{"formula": "hexagonal yttrium oxysulfide", "sg": "P-3m1", "xc": "DFT-PBE", "hole effective mass (harmonic mean over directions) [m_e]": 1.041}
{"formula": "SnGe3O8", "sg": "Cmmm", "case": "-4.5% uniaxial strain along [001], other dimensions held", "xc": "r2SCAN+D3(BJ)", "hole effective mass (harmonic mean over directions) [m_e]": 1.331, "strain-induced change in total energy [meV per atom]": 40.22, "applied uniaxial stress (σ > 0 for tension) [GPa]": -29.49}